Calculated properties

| Crystal | Space group | System | Method | Remark | Result |
|---|---|---|---|---|---|
| α-cristobalite SiO2(101) with a single-silanol density of 4.9 nm⁻² | - | band of the Hf-O stretch of OH bonded to Hf (mixed with the Hf-O stretch of O bonded to Hf and Ti; Hf-O stretch of OH bonded to Hf and Ti; one mode per cell) at the reacting site after the step Hf-O-H* + TiCl4 → Hf-O-TiCl3* + HCl (earlier: HfCl4 binds at O-H and loses Cl as HCl, then H2O replaces the grafted group's Cl with OH, releasing HCl (three times)), 1.6 nm² per periodic cell | r2SCAN+rVV10 | not checked against measurements; the product may have lower forms; less sure, as it couples to atoms that were held | infrared intensity (per cell, field normal to the surface) 0.4 km/mol |
| orthorhombic hafnium(IV) oxide | #29 | substitutional W on the Hf site (WHf), charge -2, spin 1, about C1 symmetry, nucleus: W with 6 O at 2.09 to 2.32 Å and 1 Hf at 2.88 Å, part of the defect and with the most spin | DFT-HSE06 | transition-metal guests' couplings missed their lab check; this charge is never the stable one; the electron may be partly the host's own; the orbital term is left out, and may be large; the isotropic part lacks core polarization; in a test radical the isotropic part was over 25% off the all-electron value | axial ¹⁸³W hyperfine coupling b (A∥ = a + 2b) 7.14 MHz |